First-principles data

crystal, space group, method, result
Mg3Pd4Pt3P2, Cmmm, r2SCAN, "electrons per atom (filled shells, Pd 4d) 9.4; band centre from the Fermi level (filled shells, Pd 4d) -3.16 eV; electrons per atom (filled shells, Pt 5d) 9.0; band centre from the Fermi level (filled shells, Pt 5d) -3.81 eV; electrons per atom (filled shells, P 3p) 3.6; band centre from the Fermi level (filled shells, P 3p) -5.00 eV"
MnAu2Zn8, Immm, r2SCAN, net moment 0.30 μB per atom
C12H21BrO3, P-1, r²SCAN + spin-orbit coupling, valence spin splitting 0.00 meV; valence spin splitting coefficient α 0.00 eV Å; conduction spin splitting 0.00 meV; conduction spin splitting coefficient α 0.00 eV Å
BaAg2HfS4, I222, r²SCAN+rVV10, hole mass (along c) 0.35 m_e; hole mass (along a) 0.51 m_e; hole mass (along b) 0.52 m_e